gaseous [CuF]2, name: copper monofluoride dimer by ωB97M-V//ωB97X-D3(BJ) -> Cu 4s share of the extra electron's orbital in the relaxed anion 81 %, Cu 3d share of the extra electron's orbital in the relaxed anion 6 %, F 2p share of the extra electron's orbital in the relaxed anion 4 %, share of the extra electron's orbital in the relaxed anion that lies outside the free atoms' occupied shells 7 %, root-mean-square radius of the extra electron's orbital in the relaxed anion 2.0 Å